crystal & space group & system & functional & remark & result & experiment \\
\hline
monoclinic Al1 As1 Ga2 In1 N3 & Cm & - & r2SCAN meta-GGA & - & volume 16.2 Å^3/atom & - \\
rhombohedral C2 Sc1 Ta1 & R-3m & (11-20)-oriented surface, 9.6 Å film & DFT (PBE) & - & calculated band gap E$_g$ 0.00 eV & - \\
trigonal Cd1 Pb1 Sn1 Te3 & P3m1 & - & r2SCAN meta-GGA & - & a-axis length 4.486 Å; c-axis lattice parameter 10.92 Å; density 7.162 g/cc; average nearest-neighbor distance 3.133 Å; closest atom–atom distance 3.060 Å & - \\
Cd1 S1 & - & (110) film, about 15 Å thick, with Se for the outermost S & GLLB-SC & - & calculated E$_g$^dir 2.381 eV & - \\
monoclinic ordered In$_{0.75}$Ga$_{0.25}$Sb & Cm & (0 1 0)-oriented surface, 11.6 Å film & DFT-LDA & doubtful: it includes the strain energy of another functional's geometry & surface formation energy 0.51 J m⁻² & - \\
tetragonal S2 Sc2 Se1 & I-4m2 & (1 0 0)-oriented surface, 5.7 Å film & PET-OMat-S (machine-learned potential) & - & surface formation energy 0.49 J m⁻² & - \\
orthorhombic Li1 O5 V2 & Pnma & - & r2SCAN meta-GGA & - & largest atomic spin magnetic moment 0.935 μ_B & - \\
beta-ZnP$_2$ & - & (0 0 1)-oriented surface, 7.4 Å film & PET-MAD-S 1.6 (machine-learned potential) & - & surface formation energy 0.87 J m⁻² & - \\
Janus SnSSe & P3m1 & sheet, 1 layer & DFT-LDA & doubtful & valence band maximum below the vacuum level 6.55 eV & - \\
L12 MnPt$_3$ & Pm-3m & (1 1 1)-oriented surface, 4.5 Å film & DFT (PBE) & - & average nearest-neighbor distance 2.731 Å; distance between the top and bottom atomic planes of the slab 2.277 Å; closest atom–atom distance 2.724 Å & - \\
purple plague (AuAl2) & Fm-3m & (111) surface, 13.9 Å film & DFT-LDA & - & calculated band gap E$_g$ 0.00 eV & bulk AuAl2 (Fm-3m): band gap 0 eV (a metal, no gap) \\
monoclinic Ge18 P1 Si23 & Cm & - & r2SCANh & - & calculated largest E$_g$ near the Fermi energy 0.410 eV; calculated E$_{gap}$ (HOMO-LUMO) 0.000 eV & - \\
cubic Al12 Nb1 & Im-3 & neutral Al self-interstitial, 26-atom cell, Al-rich & PET-OMat-S (machine-learned potential) & - & E$_f$ 1.40 eV & - \\
rhombohedral ordered AlP$_{0.75}$As$_{0.25}$ & R3m & neutral Al self-interstitial, 48-atom cell & DFT (PBEsol) & - & calculated largest E$_g$ near the Fermi energy 0.390 eV; calculated E$_{gap}$ (HOMO-LUMO) 0.000 eV & - \\
Se2 V1 & - & Nb substitutional on vanadium in a sheet, under +1.5% of biaxial strain in its plane, 8.33% Nb & DFT (PBEsol) & not the ground state; doubtful & net spin magnetic moment per cell 5.848 μ_B; largest atomic spin magnetic moment 0.539 μ_B & - \\
VWN2 & Imm2 & Ni substituting for V, 1 in 8 & r2SCAN meta-GGA & - & ΔE$_{sub}$ 2.55 eV & - \\